| Compound | Case | Theory | Remark | Desorption energy of the etch product [eV] |
|---|---|---|---|---|
| F-covered monoclinic HfO2(-111), 18.3 F atoms/nm² | reaction Hf(C2H5)* + 3 F* → Hf vacancy + HfF3(C2H5)(g) at a top Hf atom (originally bonded to 6 F; already out on the surface, 6.3 Å from its lattice site), for a reconstructed variant of the surface, lateral cell area 1.31 nm² | HSE06-D3(BJ)//r2SCAN+rVV10 | not checked against measurements; the surface has many rebuilt forms, and lower ones may exist; the surface is metastable, as it has a lower form | 2.45 |
| ZnF2(110) with one added ZnF2 unit | reaction ZnBr* + F* → ZnFBr(g) at the added Zn atom (originally bonded to 5 F), lateral cell area of 1.65 nm² | r2SCAN+rVV10 | not checked against measurements | 2.29 |
| (01-12) surface of α-AlF3 at its hexacoordinate site | reaction AlCl2* + F* → Al vacancy + AlFCl2(g) at a top Al atom (originally bonded to 6 F), lateral cell area of 1.92 nm² | HSE06-D3(BJ)//r2SCAN+rVV10 | not checked against measurements; a state may be metastable | 4.55 |
| SnF4(001) | reaction SnBr4* → Sn vacancy + SnBr4(g) at a top Sn atom (originally bonded to 6 F), lateral cell area of 1.65 nm² | ωB97M-V//r2SCAN+rVV10 | not checked against measurements; a state may be metastable | 1.56 |